TiVGe (space group I4/mmm), (001) surface, 20.8 Å film by r²SCAN → calculated band gap 0.00 eV
tetragonal LaMo2Si2C (space group P4/mmm, #123), N substitutional on C, doped with 25% nitrogen by HSE → density of states within about 0.4 eV of the Fermi level 0.346 states/eV per atom
orthorhombic Mg2Cd3SeSTe3 (space group C2221, #20) by SevenNet-0 (machine-learned potential) → formation energy -0.71 eV/atom
AgCuF3 (space group Pnma), (100) surface, 5.5 Å film by WC → calculated band gap 0.00 eV